Simulation summary

Within r²SCAN+rVV10, MgNiI2 (space group #156) is found to have a magnetic moment per atom of 0.0 μ_B/atom.
spinel MgAl2Se4 was studied in HSEsol, where its magnetic moment per atom equals 0.0 μ_B/atom.